r²SCAN predicts that K<sub>4</sub>ZnAsP (#160) (under uniaxial strain of +1.5% in the [11-20] direction) (remark: doubtful) has a directional harmonic mean hole mass ⟨1/m<sub>h</sub>*⟩⁻¹ of 2.366 m0.

LDA predicts that ordered Sc<sub>0.6</sub>In<sub>0.2</sub>Al<sub>0.2</sub>N (#160) has a directional harmonic mean hole mass ⟨1/m<sub>h</sub>*⟩⁻¹ of 0.602 m0.

r²SCAN gives KLaTi<sub>2</sub>O<sub>6</sub> (#25) (fixed KLaHf<sub>2</sub>O<sub>6</sub> cell) a directional harmonic mean hole mass ⟨1/m<sub>h</sub>*⟩⁻¹ of 1.575 m0.

GFN1-xTB (tight binding) gives B<sub>3</sub>P<sub>2</sub>As (#119) a directional harmonic mean hole mass ⟨1/m<sub>h</sub>*⟩⁻¹ of 0.222 m0.

LDA predicts that high quartz (SiO<sub>2</sub>) ((0001)-plane biaxial strain: -2.4%) has a directional harmonic mean hole mass ⟨1/m<sub>h</sub>*⟩⁻¹ of 2.165 m0.

PBEsol predicts that ordered PbTi<sub>0.5</sub>Hf<sub>0.5</sub>O<sub>3</sub> (#38) (at 1.5 gigapascals) has a directional harmonic mean hole mass ⟨1/m<sub>h</sub>*⟩⁻¹ of 0.523 m0.

r²SCAN predicts that KBiO<sub>2</sub> (#166) (at 2.5 gigapascals) (remark: doubtful) has a directional harmonic mean hole mass ⟨1/m<sub>h</sub>*⟩⁻¹ of 2.038 m0.

LDA gives NaLaTi<sub>2</sub>O<sub>6</sub> (#25) (at 10 gigapascals) (remark: doubtful) a directional harmonic mean hole mass ⟨1/m<sub>h</sub>*⟩⁻¹ of 1.169 m0.